DFT results

CaAlInO4 (P21/m)
functional: r²SCAN
mean distance from Al to its 6 nearest neighbours: 1.948 Å
mean distance from In to its 6 nearest neighbours: 2.154 Å

monoclinic AlInNb₂O₈ (Cm)
functional: r²SCAN
mean distance from Al to its 6 nearest neighbours: 1.964 Å
mean distance from In to its 6 nearest neighbours: 2.124 Å

AlGaSb2O8 (P2)
functional: r²SCAN
mean distance from Al to its 6 nearest neighbours: 1.920 Å
mean distance from Ga to its 6 nearest neighbours: 1.972 Å

In3Al2GaP6 (C2/m)
functional: GGA-PBEsol
mean distance from Al to its 6 nearest neighbours: 2.532 Å
mean distance from Ga to its 6 nearest neighbours: 2.559 Å

orthorhombic AlGaO₄Zn (Imma)
functional: r²SCAN
mean distance from Al to its 6 nearest neighbours: 1.923 Å

monoclinic ordered Ga₀.₂₅Al₀.₇₅As (P2/m)
functional: r²SCAN
mean distance from Al to its 6 nearest neighbours: 2.632 Å

monoclinic Al₂GaMoSc₂ (C2/m)
functional: r²SCAN
mean distance from Al to its 6 nearest neighbours: 2.663 Å
mean distance from Ga to its 6 nearest neighbours: 2.662 Å

Na4AlInI6 (C2/m)
functional: r²SCAN
mean distance from Al to its 6 nearest neighbours: 3.325 Å
mean distance from In to its 6 nearest neighbours: 3.419 Å